Simulation summary

At the PBE+D3(BJ) level, W4S5Se3 (Cm, #8) (+3% biaxial strain in the (100) plane) shows a lattice constant a of 25.17 Å, a lattice constant b of 3.296 Å, a lattice constant c of 5.706 Å, a density of 8.156 g/cm³, a mean distance to the nearest neighbour of 2.459 Å and a shortest distance from W to its first shell of neighbours of 2.425 Å.
According to rev-vdW-DF2, Sn3Pb3C4Ge2 (P3m1) (remark: doubtful: the average over energy may be far from the value at the Fermi level itself, and can even change the other way) has a density of states within about 0.4 eV of the Fermi level of 0.244 states/eV per atom.
According to DFT-LDA, PdS2 (Pbca, #61) (-3% uniaxial strain along [001], other dimensions held) has a density of states within about 0.4 eV of the Fermi level of 0.264 states/eV per atom.
According to DFT (PBEsol), MnFe6Pt2Pd (P4mm) (+0.5% uniaxial strain along [001]) has a calculated band gap of 0.0 eV.
According to DFT (PBEsol), Ni6PtMn (Fm-3m, #225) (-1.2% biaxial strain in the (111) plane) has a density of states within about 0.2 eV of the Fermi level of 1.198 states/eV per atom, a spin polarisation near the Fermi level of -37.40 %, a largest spin moment on one atom of 3.387 μB, an energy relative to the unstrained cell of 5.117 meV/atom and a mean in-plane stress, positive in tension of -5.934 GPa.
According to DFT (PBEsol), CuAu-ordered GaInSb2 has a density of 5.634 g/cm³ and a mean distance to the nearest neighbour of 2.706 Å.
According to r2SCAN+D3(BJ), corundum-type Ga2O3 (+1.6% biaxial strain in the (0001) plane) has a hole mass (harmonic mean over directions) of 1.587 m_e.
According to DFT (PBEsol), NiMgKO6I (P312, #149) (+2.4% biaxial strain in the (0001) plane) has a largest spin moment on one atom of 1.521 μB, an energy relative to the unstrained cell of 12.36 meV/atom and a mean in-plane stress, positive in tension of 5.542 GPa.
At the MACE-MPA-0+D3(BJ) (machine-learned potential) level, In2Sc2YN5 (Immm, #71) shows a formation energy of -1.1 eV per atom.
According to WC, corundum-type V2O3 (spins alternating (10-10) planes) has a density of states within about 0.4 eV of the Fermi level of 0.663 states/eV per atom and a largest spin moment on one atom of 1.199 μB. In the lab, V2O3 (R-3c) shows an ordered moment of 1.2 μB (for V).
At the rVV10 level, Bi8Se3Te (P3m1) shows a formation energy of -0.1 eV per atom.
At the DFT (PBEsol) level, SnPbSTe (P2/m, #10) shows a density of 7.178 g/cm³ and a mean distance to the nearest neighbour of 2.984 Å.